Compound & System & Method & Remark & Result \\
\hline
amorphous HfO2 with 6.7 OH groups/nm² & surface Hf atom (bonded to 6 O, and to Cl of the adsorbate; 1.4 Å below the adsorbate-free surface's top heavy atom) beside reacted MoOCl4 (split into Cl3MoO (on O) and Cl (on Hf)), adsorbed at an areal density of 0.84/nm² & HSE06 ΔSCF on r2SCAN+rVV10 geometries & its lab check passed, but had no case like this; one small patch, and a learned potential made the glass; other products may be lower; less sure for a transition metal in a compound & core-level Hf 4f7/2 binding-energy shift (relative to the substrate's own line) 0.85 eV \\
(101)-oriented α-cristobalite SiO2 with a single-silanol surface concentration of 4.9 × 10¹⁴ cm⁻² & Hf atom (in a molecule with no bond to the surface; bonded to 4 N) of intact adsorbed Hf(NEtMe)4, adsorbed at an areal density of 0.61/nm² & PBEsol ΔSCF on r2SCAN+rVV10 geometries & not checked against measurements; at best metastable, as a reacted form is lower; less sure for a transition metal in a compound & core-level Hf 4f7/2 binding-energy shift (relative to Hf bonded to 4 N in gaseous Hf(NEtMe)4) 0.20 eV \\